MgCd3S2Se2 (R3m), +2% isotropic strain within the (0001) plane by r²SCAN+SOC → volume per atom 22 Å^3/atom
WPt2Ni (I-4m2) by r²SCAN+SOC → D(E) averaged from about 0.2 eV below to about 0.2 eV above EF 0.614 states/eV per atom, mean magnitude of the group velocity on the Fermi surface 4.035 10⁵ m/s
Co4PtAl5 (P4/mmm), applied [110]–[001] shear of +3.38% by HSE12s+SOC → calculated E_gap 0.0 eV
Ba3Sc4O9 (R3), with the lattice vectors of Ba3Lu4O9 by r2SCAN → lowest zone-center optical phonon frequency (negative if imaginary) 34.64 1/cm, average ε∞ 4.239, long-wavelength refractive index n∞ averaged over polarisation directions 2.059, Δn (ne − no) 0.056